Formula & Symmetry & Case & Functional & Remark & Result \\
\hline
the reaction HCOO* → CO2* + H* on Ru(10-11) & - & - & r2SCAN+rVV10//rev-vdW-DF2 & not checked against measurements & ΔE$_{rxn}$ (species adsorbed separately) -0.23 eV \\
polar dissociation of an isolated Ge(OAc)$_{2}$ molecule to Ge(OAc)⁺ and OAc⁻ by electron impact & - & - & PBE0-D3(BJ)//ωB97X-D3(BJ) & not checked against measurements & E$_{th}$ (thermochemical, 0 K) 7.75 eV \\
Ca-doped antipolar orthorhombic Pbca Hf$_{0.5}$Zr$_{0.5}$O$_{2}$ with 3.12% Ca on the cation sites and 1.56% charge-compensating O vacancies on the O sites & - & epitaxially strained to the (111) plane of the polar phase at 0% biaxial strain, in its own lowest-energy orientation, single Zr$_{16}$Hf$_{15}$CaO$_{63}$ SQS & HSE06 on r2SCAN+rVV10 geometries & not checked against measurements & theoretical electronic band gap (counting any defect levels) 5.42 eV \\
monoclinic HfZrO$_{4}$ & Pc, no. 7 & ($\mathrm{N_{O}}$–$\mathrm{C_{O}}$) defect complex, polar orthorhombic phase, Hf and Zr in alternate (001) planes, charge +1, on the O site with 2 Hf at 2.12 to 2.24 Å and 2 Zr at 2.15 to 2.26 Å and the O site with 2 Hf at 2.13 to 2.25 Å and 2 Zr at 2.13 to 2.26 Å, atom: Zr with 5 O at 2.04 to 2.28 Å, 1 N at 2.17 Å and 1 C at 2.20 Å, 2.2 Å from the defect & r²SCAN & - & ground-state partial charge on zirconium from Bader analysis 2.49 e; Bader charge difference Δq of Zr (defective minus pristine crystal) -0.18 e \\
amorphous ternary oxide containing indium and gallium in a mole ratio of 3 to 1 & - & O atom (neighbours Ga at 1.88 Å (which has 4 O), Ga at 1.91 Å (4 O), In at 2.19 Å (5 O), In at 2.55 Å (6 O); 2.25 Å from the defect) at an O vacancy (charge +2; the missing O was bonded to 4 In and 1 Ga; nearest metals Ga at 2.2 Å, In at 2.2 Å, In at 2.4 Å, In at 2.5 Å and In at 2.6 Å) & LAK on r2SCAN geometries & such values missed their lab check; a learned potential made the glass; includes a lasting rearrangement of the glass & NQCC C_Q for ¹⁷O -2.23 MHz; electric field gradient asymmetry parameter 0.74 \\
polar orthorhombic (Pca21) ZrO2 with Sn on 3.12% of the cation sites and uncompensated vacancies on 3.12% of the O sites & - & stress-free, one quasi-random Zr31SnO62 cell & r2SCAN+rVV10 & - & mass density 6.017 g/cm³; effective polar phonon frequency ω$_{eff}$ 296 cm-1 \\
zero-bias junction of w-Ga$_{0.67}$Sc$_{0.33}$N(0001) with Ta-terminated TaN(111) on both sides & - & t = 8 cation layers, cation-ordered alloy (minority species in zigzag chains), TaN (B1) strained to lattice-match the film, monodomain state & PBEsol on r2SCAN+rVV10 geometries & the same calculation in r2SCAN+rVV10 missed its lab check; the electrode is strained by up to 6.5%; an interface reacted; includes any change in the interface's bonding & change in the interfacial barrier E$_{C}$ − E$_{F}$ on ferroelectric switching (P away from minus toward the electrode) 0.67 eV \\
gas-phase reaction Si(NHiPr)(OMe)3 → SiH(OMe)3 + HN=CMe2 & - & - & transition-state theory on CCSD(T)//PBE0-D3(BJ) & not checked against measurements & decadic logarithm of k∞ in s⁻¹ at a temperature of 200 °C -22.0; decadic logarithm of k∞ in s⁻¹ at a temperature of 300 °C -15.9; decadic logarithm of k∞ in s⁻¹ at a temperature of 400 °C -11.6 \\